Simulation summary

scalar-relativistic r2SCAN predicts that the isolated neutral O–Sb diatomic system (lowest electronic state found, classical scattering by the repulsive part of the potential, O striking Sb at rest, by laboratory energy) (remark: not checked against measurements) has a nuclear stopping power per unit atomic number density at 113 eV of 72.8 eV Å², a nuclear stopping power per unit atomic number density at 339 eV of 128 eV Å², a nuclear stopping power per unit atomic number density at 1131 eV of 210 eV Å² and a nuclear stopping power per unit atomic number density at 3394 eV of 286 eV Å².

scalar-relativistic r2SCAN gives the isolated neutral Ba–Pb diatomic system (lowest electronic state found, classical scattering by the repulsive part of the potential, Ba striking Pb at rest, by laboratory energy) (remark: not checked against measurements) a nuclear stopping power per unit atomic number density at 166 eV of 519 eV Å², a nuclear stopping power per unit atomic number density at 499 eV of 990 eV Å², a nuclear stopping power per unit atomic number density at 1663 eV of 1900 eV Å² and a nuclear stopping power per unit atomic number density at 4988 eV of 3170 eV Å².